Sc₂Te₃ (P2₁/m, #11) (at 600 K) was studied in r2SCAN+rVV10, where its frequency below which phonons contribute 50% of κL in 100 nm grains equals 43 cm-1 and its frequency below which phonons contribute 90% of κL in 100 nm grains equals 98 cm-1. Within r2SCAN+rVV10, Br₂Cl₂CuRb₂ (Cmce, #64) (at 300 K) is found to have a frequency below which phonons contribute 50% of κL in 100 nm grains of 34 cm-1 and a frequency below which phonons contribute 90% of κL in 100 nm grains of 73 cm-1. Br₂Ni₅O₁₂Se₄ (P-1, #2) (at 300 K) was studied in r2SCAN+U, where its frequency below which phonons contribute 50% of κL in 100 nm grains equals 49 cm-1 and its frequency below which phonons contribute 90% of κL in 100 nm grains equals 205 cm-1. Within r2SCAN, Ba₂F₄O₃W (Cc, #9) (at 300 K) is found to have a frequency below which phonons contribute 50% of κL in 100 nm grains of 45 cm-1 and a frequency below which phonons contribute 90% of κL in 100 nm grains of 680 cm-1. Si₂Te₃ (P-31m, #162) (at 600 K) was studied in r2SCAN+rVV10, where its frequency below which phonons contribute 50% of κL in 100 nm grains equals 39 cm-1 and its frequency below which phonons contribute 90% of κL in 100 nm grains equals 68 cm-1. LiPS₄Zn (I-4, #82) (at 600 K) was studied in r2SCAN, where its frequency below which phonons contribute 50% of κL in 100 nm grains equals 50 cm-1 and its frequency below which phonons contribute 90% of κL in 100 nm grains equals 81 cm-1. AsMg₂P₃Sn₂ (C2, #5) (at 300 K) was studied in r2SCAN+rVV10, where its frequency below which phonons contribute 50% of κL in 100 nm grains equals 58 cm-1 and its frequency below which phonons contribute 90% of κL in 100 nm grains equals 152 cm-1. Within r2SCAN+rVV10, CsLaTe₃Zn (Cmcm, #63) (at 300 K) is found to have a frequency below which phonons contribute 50% of κL in 100 nm grains of 33 cm-1 and a frequency below which phonons contribute 90% of κL in 100 nm grains of 108 cm-1. Within r2SCAN, Na₈P₄Sn (Fd-3m, #227) (at 300 K) is found to have a frequency below which phonons contribute 50% of κL in 100 nm grains of 40 cm-1 and a frequency below which phonons contribute 90% of κL in 100 nm grains of 143 cm-1. I₆O₁₈Rb₂Ti (R-3, #148) (at 300 K) was studied in r2SCAN, where its frequency below which phonons contribute 50% of κL in 100 nm grains equals 40 cm-1 and its frequency below which phonons contribute 90% of κL in 100 nm grains equals 259 cm-1. Within r2SCAN, CuInCr4Se8 (F-43m) (at 300 K) is found to have a frequency below which phonons contribute 50% of κL in 100 nm grains of 55 cm-1 and a frequency below which phonons contribute 90% of κL in 100 nm grains of 124 cm-1. O₄S₃Y₄ (Amm2, #38) (at 300 K) was studied in r2SCAN, where its frequency below which phonons contribute 50% of κL in 100 nm grains equals 96 cm-1 and its frequency below which phonons contribute 90% of κL in 100 nm grains equals 372 cm-1. Within r2SCAN+rVV10, BiGaIn₂S₆ (P2₁/m, #11) (at 300 K) is found to have a frequency below which phonons contribute 50% of κL in 100 nm grains of 48 cm-1 and a frequency below which phonons contribute 90% of κL in 100 nm grains of 140 cm-1. Within r2SCAN+U, CuMn₂O₈P₂ (P-1, #2) (at 300 K) is found to have a frequency below which phonons contribute 50% of κL in 100 nm grains of 79 cm-1 and a frequency below which phonons contribute 90% of κL in 100 nm grains of 189 cm-1. C₃Y₄ (I-43d, #220) (at 600 K) was studied in r2SCAN, where its frequency below which phonons contribute 50% of κL in 100 nm grains equals 121 cm-1 and its frequency below which phonons contribute 90% of κL in 100 nm grains equals 230 cm-1. Within r2SCAN, P₂S₇Zn₂ (C2, #5) (at 300 K) is found to have a frequency below which phonons contribute 50% of κL in 100 nm grains of 49 cm-1 and a frequency below which phonons contribute 90% of κL in 100 nm grains of 78 cm-1. O₆SbScV (C2/c, #15) (at 600 K) was studied in r2SCAN+U, where its frequency below which phonons contribute 50% of κL in 100 nm grains equals 88 cm-1 and its frequency below which phonons contribute 90% of κL in 100 nm grains equals 269 cm-1. Within r2SCAN, CaCu₃Ga₂O₁₂Ta₂ (Pn-3, #201) (at 300 K) is found to have a frequency below which phonons contribute 50% of κL in 100 nm grains of 78 cm-1 and a frequency below which phonons contribute 90% of κL in 100 nm grains of 241 cm-1. In₂S₃TeZn (P2/m, #10) (at 600 K) was studied in r2SCAN+rVV10, where its frequency below which phonons contribute 50% of κL in 100 nm grains equals 40 cm-1 and its frequency below which phonons contribute 90% of κL in 100 nm grains equals 88 cm-1. Within r2SCAN+rVV10, AlIn₂Sb₃ (I-4m2, #119) (at 300 K) is found to have a frequency below which phonons contribute 50% of κL in 100 nm grains of 46 cm-1 and a frequency below which phonons contribute 90% of κL in 100 nm grains of 110 cm-1. CoNi₂O₈P₂ (P2₁, #4) (at 300 K) was studied in r2SCAN+U, where its frequency below which phonons contribute 50% of κL in 100 nm grains equals 82 cm-1 and its frequency below which phonons contribute 90% of κL in 100 nm grains equals 174 cm-1. Within r2SCAN+rVV10, Ca₃Cu₂Mg₂Sb₄ (P-3m1, #164) (at 300 K) is found to have a frequency below which phonons contribute 50% of κL in 100 nm grains of 62 cm-1 and a frequency below which phonons contribute 90% of κL in 100 nm grains of 115 cm-1. Within r2SCAN, AsCu₂Ge₂P₃ (C2, #5) (at 300 K) is found to have a frequency below which phonons contribute 50% of κL in 100 nm grains of 66 cm-1 and a frequency below which phonons contribute 90% of κL in 100 nm grains of 140 cm-1. Ba₂BiMgSb (Cmc2₁, #36) (at 600 K) was studied in r2SCAN+rVV10, where its frequency below which phonons contribute 50% of κL in 100 nm grains equals 33 cm-1 and its frequency below which phonons contribute 90% of κL in 100 nm grains equals 74 cm-1. In₂Te₆Zn₃ (R3, #146) (at 300 K) was studied in r2SCAN+rVV10, where its frequency below which phonons contribute 50% of κL in 100 nm grains equals 33 cm-1 and its frequency below which phonons contribute 90% of κL in 100 nm grains equals 62 cm-1. Within r2SCAN, triclinic P₄Ru (at 600 K) is found to have a frequency below which phonons contribute 50% of κL in 100 nm grains of 119 cm-1 and a frequency below which phonons contribute 90% of κL in 100 nm grains of 220 cm-1. orthorhombic AlFeO₃ (at 300 K) was studied in r2SCAN+U, where its frequency below which phonons contribute 50% of κL in 100 nm grains equals 99 cm-1 and its frequency below which phonons contribute 90% of κL in 100 nm grains equals 236 cm-1. Within r2SCAN, Ba₃Ca₂N₆Si₂ (C2/c, #15) (at 600 K) is found to have a frequency below which phonons contribute 50% of κL in 100 nm grains of 53 cm-1 and a frequency below which phonons contribute 90% of κL in 100 nm grains of 308 cm-1. Sr2PtH6 (Cmce) (at 300 K) was studied in r2SCAN, where its frequency below which phonons contribute 50% of κL in 100 nm grains equals 79 cm-1 and its frequency below which phonons contribute 90% of κL in 100 nm grains equals 147 cm-1. Within r2SCAN, Ge₂OS₆Sr₂Zn (P-42₁m, #113) (at 300 K) is found to have a frequency below which phonons contribute 50% of κL in 100 nm grains of 43 cm-1 and a frequency below which phonons contribute 90% of κL in 100 nm grains of 117 cm-1. Within r2SCAN, Ba₂C₂F₃GdO₆ (Pbcn, #60) (at 600 K) is found to have a frequency below which phonons contribute 50% of κL in 100 nm grains of 41 cm-1 and a frequency below which phonons contribute 90% of κL in 100 nm grains of 107 cm-1. Al2SnTe (I-42d) (at 600 K) was studied in r2SCAN+rVV10, where its frequency below which phonons contribute 50% of κL in 100 nm grains equals 56 cm-1 and its frequency below which phonons contribute 90% of κL in 100 nm grains equals 91 cm-1.